Simulation summary

We ran DFT-r2SCAN on the (0001) face of Rh-Ni-Al compound Rh₂NiAl₄ (space group R3̄m, #166) (film 6.7 angstroms in thickness) and found that its computed energy band gap is 0.00 eV.
We ran DFT-PBEsol on the (001) surface of Sc5Rh6Ga (space group Immm) (6.7 Å film) and found that its computed energy band gap is 0.00 eV.
When the Sc-Au-Ag-Ga compound ScAuAgGa (space group F4̄3m, #216) is calculated with DFT-r2SCAN, the computed energy band gap is 0.00 eV.
We ran DFT (LDA) on Sc4STe5 (space group C2/m) and found that its computed energy band gap is 0.00 eV.
We ran DFT-HSE06 on the hafnium aluminum carbide HfAlC₂ (space group P4/mmm, #123) and found that its computed energy band gap is 0.00 eV.
We ran GAM on the (110) face of Ti-Rh-Co-Sn compound TiRhCoSn (space group F4̄3m, #216) (film 6.5 angstroms in thickness) (remark: not the ground state; doubtful) and found that its computed energy band gap is 0.00 eV.
When the palladium zirconium molybdenum selenide PdZrMoSe₆ (space group Cm, #8) is calculated with MS1, the computed energy band gap is 0.00 eV.
We ran DFT-HSE06 on the (101) face of barium calcium fluoride Ba₄CaF₁₀ (space group I4/m, #87) (film 10.2 angstroms in thickness) and found that its computed energy band gap is 7.43 eV.